Simulation summary

1. Pd substituting for one Si atom in the first atomic plane of the Si-terminated (011) surface of RhSi in the MnP-type structure, indexed with b < a < c: rev-vdW-DF2 height of Pd above the clean surface's top atoms 0.55 Å, displacement of Pd from the lattice site 0.60 Å, distance from Pd to the nearest Si 2.49 Å, distance from Pd to the nearest Rh 2.63 Å, Bader charge of Pd -0.19 e, largest displacement of a host atom 0.21 Å